First-principles data

β-RbCrCl₃ in No. 12 by DFT (PBEsol) (remark: not the ground state) => energy of formation -1.39 eV per atom
Ti₁₂Al₂SnPb in No. 156 by r2SCAN meta-GGA => energy of formation -0.26 eV per atom
Cs₃KH₄S₂Se₂ in No. 1 by r2SCAN meta-GGA => energy of formation -0.87 eV per atom
ordered Pt₅Se₀.₅S₃.₅ in No. 1 by PET-MAD-S 1.6 (machine-learned potential) => energy of formation -0.42 eV per atom
Pd4Cu3In2 in C2/m by PET-MAD-S 1.6 (machine-learned potential) => energy of formation -0.34 eV per atom
In₂ZrI₆ in No. 148, 2D form, 1 ML by r²SCAN+rVV10 => energy of formation -1.03 eV per atom
CaSn₂S₅ in No. 59 by PET-OMat-S+D3(BJ) (machine-learned potential) => energy of formation -0.86 eV per atom
Ba₂Bi₂S₅ in No. 12 by r2SCAN meta-GGA => energy of formation -1.30 eV per atom
BaAu4As2 in C2/m by DFT (PBEsol) => energy of formation -0.31 eV per atom
Hf2NbAg in P4/mmm by DFT (PBEsol) => energy of formation -0.03 eV per atom
ordered ZrTe₀.₅Se₀.₅ in No. 26 by vdW-DF-cx => energy of formation -1.10 eV per atom
La₈P₄SeS₂ in No. 12 by r2SCAN meta-GGA => energy of formation -1.96 eV per atom